Calculated properties

formula, space group, case, theory, remark, result
"InGaZnO4:Ta (R3m, 25% substitution on the Zn site, [Ta] = 3.1×10²¹ cm⁻³)", -, "crystal with Ga and Zn in separate layers, periodic array of neutral dopants, at the undoped r2SCAN lattice, site symmetry m, no spin-orbit coupling", LAK on r2SCAN geometries, "not checked against measurements; another form is close in energy, and other methods may prefer it", spectral weight of the band crossing EF after unfolding 75 %; Ta-derived fraction of the band at the Fermi level EF 11 %; contribution of the replaced host atom to the band at the Fermi surface before doping 2.0 %
gaseous WF5⁺, -, "singlet, cation of: tungsten pentafluoride", ωB97X-D3(BJ), -, stockholder (Hirshfeld) charge on W 1.29 e; lowest Hirshfeld (stockholder) charge at any one fluorine centre -0.08 e; maximum Hirshfeld partial charge among the F atoms -0.04 e
solid C5H10Si (SMILES C#C[Si](C)(C)C), -, "molecular crystal, space group P21, 6 formula units per primitive cell", rev-vdW-DF2, "this method missed its lab check on differences between like compounds; probably too high, as the crystal has no thermal expansion or disorder", entropy change from crystal to vapour at 298 K and a pressure of 1 bar 165 J/(mol K)
gas-phase reaction Al(CH3)3 + HOSiH2OSiH2OH → Al(OSiH2OSiH2OH)(CH3)2 + CH4, -, second reactant: a molecular model of a pair of neighbouring silanols; surface modeled: silica, ωB97M-V//ωB97X-D3(BJ), "not checked against measurements; the new group bends back onto the metal, which a surface may not allow", enthalpy change of the reaction at 298 K -228.5 kJ mol⁻¹; reaction Gibbs energy ΔrG at 100 °C and 1 bar -205.2 kJ mol⁻¹; reaction Gibbs energy ΔrG at 200 °C and 1 bar -199.5 kJ mol⁻¹; reaction Gibbs energy ΔrG at 300 °C and 1 bar -193.9 kJ mol⁻¹; reaction Gibbs energy ΔrG at 400 °C and 1 bar -188.3 kJ mol⁻¹
MoF5 adsorbed on Mo(111), -, -, detailed balance with unit sticking on RPBE//rev-vdW-DF2, "the same calculation in rev-vdW-DF2 missed its lab check on binding energies; some starts fell apart, so it may be short-lived", log10(k_des/s⁻¹) at 200 °C -17.2; log10(k_des/s⁻¹) at 300 °C -10.9; log10(k_des/s⁻¹) at 400 °C -6.5
ruthenium acetylacetonate Ru(acac)3 on ruthenium (0001) precovered with aluminum at 13.2 atoms/nm², -, "1.59 nm² cell, acac: acetylacetonate", rev-vdW-DF2, the search may have missed a lower arrangement of the layer, net charge of the adsorbed species by Bader analysis -0.08 e; adsorbate-induced work function change -0.55 eV; highest harmonic vibrational frequency of the adsorbate 3106 cm⁻¹
4H-silicon carbide, #186, "B–vacancy defect pair (BSi–VSi), on the hexagonal site of Si and the hexagonal site of Si, net spin 1 μB at charge 0 and 0 μB at charge -1", DD-r2SCAN, the same atoms are lower as another defect; may be a broken-symmetry spin state; the spin is unsure; such values missed their lab check, "vertical emission energy for radiative capture of an electron by the defect in charge state 0 1.79 eV; vertical photoionisation energy for electron release from charge state -1 2.92 eV; classical (Franck-Condon) emission energy for radiative hole capture at charge -1 0.58 eV; vertical valence-band-to-defect transition energy, initial charge 0 1.71 eV"
"initially bare Cu(111), after adsorbing 18.2 N per nm²", -, 0.66 nm² cell, r2SCAN+rVV10, "a rebuilt layer, which a real surface needn't reach; from a provisional projection", "mean ICOHP before the modification step for the back bonds to copper that remain intact, at a lifted surface copper atom bonded to 2 of the added nitrogen atoms -0.86 eV; mean ICOHP of unbroken backbonds to Cu after surface modification (lifted surface Cu bound to 2 of the added N atoms) -0.49 eV"